DFT results

MgSn3 (Pm-3m) (on the lattice of LaSn3) was studied in GGA-PBEsol, where its minimum optical phonon frequency ω_min at the Γ point (imaginary modes negative) equals 27.48 cm-1.
Within PET-OMAD-S (machine-learned potential), Zr5SnN8 (F-43m) is found to have a minimum optical phonon frequency ω_min at the Γ point (imaginary modes negative) of 87.08 cm-1.
Co3AgCu3 (I4mm) was studied in PET-OMat-S (machine-learned potential), where its minimum optical phonon frequency ω_min at the Γ point (imaginary modes negative) equals 66.98 cm-1.
Within SevenNet-l3i5 (machine-learned potential), Ti2TaNbNi2Si10 (I4/mmm) is found to have a minimum optical phonon frequency ω_min at the Γ point (imaginary modes negative) of -78.35 cm-1.
CuAu-ordered Ga2PAs (-2% biaxial strain in the (001) plane) was studied in GGA-PBEsol, where its minimum optical phonon frequency ω_min at the Γ point (imaginary modes negative) equals 79.73 cm-1.
Within PET-MAD-S 1.6+D3(BJ) (machine-learned potential), C4H6Cl10Ge4 (P-1) is found to have a minimum optical phonon frequency ω_min at the Γ point (imaginary modes negative) of 36.42 cm-1.
Y3Sc3B2N8 (R3m) was studied in PET-OMat-S (machine-learned potential), where its minimum optical phonon frequency ω_min at the Γ point (imaginary modes negative) equals -533.1 cm-1.
Within MACE-MPA-0 (machine-learned potential), HfNb2NiSi4 (Pm) is found to have a minimum optical phonon frequency ω_min at the Γ point (imaginary modes negative) of 87.22 cm-1.